First-principles data

rutile TiO2 ((101) film at -0.5% biaxial strain, space group P21/c, the ideal rutile cell's axes, single domain at 0 K and fixed strain) was studied in GGA-PBEsol (remark: the same calculation in r2SCAN+rVV10 missed its lab check; functionals disagree over twofold along one direction; its symmetry isn't settled; undoped rutile TiO2 comes out much too soft), where its lowest principal static permittivity equals 335, its middle principal static permittivity equals 340 and its highest principal static permittivity equals 960. S-site N2 substitutional in a freestanding trigonal-prismatic (2H) WS2 monolayer was studied in HSE (remark: the same atoms are lower as another defect; a charge is only barely stable; such values missed their lab check), where its transition level above valence band (0/-1) equals 2.29 eV, its transition level below conduction band (0/-1) equals 0.07 eV and its transition level relative to the vacuum level (0/-1) equals -3.82 eV. indium phosphide (space group #216) (under a constant hydrostatic tension of 2 GPa, in shear on (111) along [11-2], other stresses relaxed, stress and strain counted from the hydrostatic state) was studied in HSE06 on r2SCAN geometries (remark: not checked against measurements; another distortion may set in much earlier), where its ideal shear strength (estimated at r2SCAN's peak strain) equals 5.86 GPa. Within DD-r2SCAN, C_O-H_i in α-quartz silica (space group #154) (in its lowest form at each charge) (remark: the supercell may bias an open shell's anisotropy; not checked against measurements) is found to have a slope of the formation energy with tensile biaxial strain in the (001) plane (charge 0) of -47 meV/%, a slope of the formation energy with tensile strain under uniaxial stress along [100] (charge 0, minimum over orientations) of -45 meV/% and a slope of the formation energy with tensile strain under uniaxial stress along [100] (charge 0, maximum over orientations) of -4 meV/%. double-layer WSi2N4 with no interlayer rotation and AbBcBbA BcCaCcB stacking order (sites lettered from the bottom, anions in capitals) was studied in rev-vdW-DF2 (remark: not checked against measurements), where its electrostatic potential step (vacuum above minus below) equals 139.2 mV, its interlayer shear mode of rigid layers equals 14.8 cm-1, its interlayer breathing mode of rigid layers equals 27.2 cm-1 and its mean electrostatic potential at the upper layer's atoms minus the lower's equals 135.7 mV. Tetrakis(ethylmethylamido)hafnium adsorbed on a full inhibitor layer of bis(dimethylamino)dimethylsilane (bound by SiMe2(NMe2)2 → SiC6H17N2* + ½ H2; 1.9 per nm²), less one molecule per cell, on bare Ru(0001) slab (1.57 nm² cell) was studied in r2SCAN+rVV10 (remark: not checked against measurements), where its molecular adsorption energy (negative if bound) equals -1.43 eV. gaseous Ta(NtBu)(NEtMe)3 (name: (tert-butylimido)tris(ethylmethylamido)tantalum (TBTEMT)) was studied in ωB97X-D3(BJ), where its shortest Ta-N distance (center to ligand) equals 1.777 Å, its longest Ta-N distance (center to ligand) equals 2.025 Å, its smallest N-Ta-N angle equals 107 degrees and its largest N-Ta-N angle equals 114 degrees. Si randomly substituted for Ni in dinickel silicide (space group #62) (3.1 per 100 lattice sites, or 5% of the Ni sites) was studied in r2SCAN on PBEsol geometries, where its rough share of the projected density of states at the Fermi level (on Si) equals 8 % and its rough share of the projected density of states at the Fermi level (on Ni) equals 92 %. An O atom (bonded to 1 In and 3 Zn; 2.72 Å from the defect) at an O vacancy (charge 0; the missing O was bonded to 2 In and 2 Zn; nearest metals Zn at 1.6 Å, In at 1.7 Å, In at 2.4 Å, Zn at 2.4 Å and Zn at 3.7 Å) in amorphous In-Ga-Zn oxide (In:Ga:Zn = 2:1:3) was studied in r²SCAN (remark: such values missed their lab check; a learned potential made the glass), where its quadrupole coupling C_Q of ¹⁷O equals -2.27 MHz and its field-gradient asymmetry η equals 0.73. the reaction Al(iPr-amd)Cl* → Al(iPr-amd)* + Cl* on Al/Ni-terminated NiAl(110) (iPr-amd: N,N'-diisopropylacetamidinate) was studied in r2SCAN+rVV10//rev-vdW-DF2 (remark: the same calculation in rev-vdW-DF2 missed its lab check), where its activation barrier from the adsorbed reactant equals 0.40 eV. A surface O atom (bonded to H, Zn and Ga; donating an H bond to F; 0.5 Å below the adsorbate-free surface's top heavy atom) beside reacted HF (split into F (on Ga) and H (on O)) on amorphous InGaZnO4 with 6.9 OH per nm² (coverage 0.86 per nm²) was studied in PBEsol ΔSCF on r2SCAN+rVV10 geometries (remark: its lab check passed, but had no case like this; one small patch, and a learned potential made the glass; the surface is metastable, as it has a lower form; other products may be lower), where its core-level O 1s binding energy (from the vacuum level of the adsorbate-free surface, calibrated to one measured line) equals 536.51 eV and its core-level O 1s binding-energy shift (relative to the substrate's own line) equals 1.86 eV. Within r²SCAN, pyrite-type PtSb2 (space group Pa-3) (r2SCAN structure) (remark: its Fermi surface is small, so slight doping could change this greatly; it has a gap, or nearly one, in some functional, so may be no metal) is found to have a ballistic conductance per area (across the (001) plane) of 0.0120 ×10¹⁵ S/m², a ballistic conductance per area (across the (110) plane) of 0.0119 ×10¹⁵ S/m² and a ballistic conductance per area (across the (111) plane) of 0.0119 ×10¹⁵ S/m². A Cl atom (bonded to Sn of the surface) of the adsorbed product of the step HfCl4 → HfCl3* + Cl* on bare SnO2 rutile (110) surface (coverage 0.78 per nm²) was studied in HSE06 ΔSCF on r2SCAN+rVV10 geometries (remark: not checked against measurements; the product may have lower forms), where its core-level Cl 2p3/2 binding-energy shift (relative to Cl bonded to Hf in gaseous HfCl4) equals -1.87 eV. Within HSE, wurtzite AlN with 6.25% Mg on the cation sublattice compensated by V_N on 2.08% of N sites (stress-free, one quasi-random Al45Mg3N47 cell) (remark: the same calculation in r2SCAN+rVV10 missed its lab check) is found to have an electromechanical coupling kt² of 8.7 %. An ordered monolayer of the thiol C18H38S (R-SH → RS* + ½ H2, R = octadecyl) on bare Cu(100) (3.94 molecules per nm², 1 per cell) was studied in optB88-vdW on rev-vdW-DF2 geometries (remark: this kind of calculation missed its lab check; without the metal adatoms that real thiolates bind; such changes were mostly too negative; noisy by about 0.05 eV), where its change in work function on coating equals -1.52 eV. the gas-phase dissociative electron attachment e⁻ + CuCp(N2) → Cu(N2) + Cp⁻ was studied in PBE0-D3(BJ)//ωB97X-D3(BJ) (remark: not checked against measurements; a ligand is only loosely held, with no true bond), where its thermochemical threshold energy at 0 K equals 1.57 eV.